Simulation summary

Crystal	Space group	Theory	Total magnetic moment per atom [μ_B/atom]
Ba(ClO<sub>3</sub>)<sub>2</sub>·H<sub>2</sub>O	#15	r²SCAN+rVV10	0.00
Nb2 Si6 Ti1	#21	DFT (r2SCAN)	0.00
Ga1 Re2 Ti3	#123	DFT (r2SCAN)	0.00
As1 Ba1 Cs1 S4	#62	DFT (r2SCAN)	0.00
B2 Bi1 Ga1 O6	#5	hybrid DFT (HSE06)	0.00
Cd15 Se32 Sr1 Zn16	#119	HSEsol	0.00
Al2 Mg2 Se3 Te2	#164	r²SCAN+rVV10	0.00
cubic perovskite CsHgF<sub>3</sub>	-	r²SCAN+rVV10	0.00
Gd1 Pt1 Y1	#62	DFT (r2SCAN)	0.00
Be1 S4 Zn3	#121	r²SCAN+rVV10	0.00
Rb2 Se5 Ti2	#12	r²SCAN+rVV10	0.00
Co1 N2 Sr2	#139	DFT (r2SCAN)	0.00